formation of [Ta(NO3)(OH)4(H2O)] from [TaO(OH)3(H2O)2], NO3⁻ and H⁺ in aqueous solution with release of H2O, ligand, in any protonation state: nitrate by ωB97M-V/SMD//B3LYP-D4 with 12 explicit outer waters plus a DLPNO-CCSD(T) correction found without them (remark: not checked against measurements, and ωB97M-V/SMD's mean absolute error on binding constants is 1.8 log units) → logarithm of the equilibrium constant (log_10 K) at 25 °C -1.0
gaseous Mo(CNMe), name: (methyl isocyanide)molybdenum by r2SCAN-D4//ωB97X-D3(BJ) (remark: a ground state's spin is unsure) → first vertical ionization energy 6.54 eV